Simulation summary

Crystal; Symmetry; System; Functional; Remark; Computed minimum direct band gap [eV]
(112̄0)-oriented SrAl₂Si₂ surface; #164; slab thickness = 12.5 Å; WC; doubtful: the gap is so narrow that the bands may be crossed or inverted; 0.723
AgNO₂; #44; 2D form, 3-layer; PBE0@PBE; -; 3.612
(112̄0)-oriented ordered Cd₀.₅Hg₀.₅Se surface; #156; slab thickness = 6.5 Å; GGA-PBE; -; 1.541
BiSbS₃; #8; 2D form, 1L; PBE+D3(BJ); -; 1.051